First-principles data

| Crystal | Case | Method | net unpaired spin on all iridium atoms combined [electrons] | net unpaired spin on all oxygen atoms combined [electrons] | net unpaired spin on all silicon atoms combined [electrons] |
|---|---|---|---|---|---|
| low quartz (SiO₂) | Irᵢ, spin-1/2 center with charge +2 and roughly C1 symmetry | r2SCAN on HSE06 geometries | 0.84 | 0.16 | 0.00 |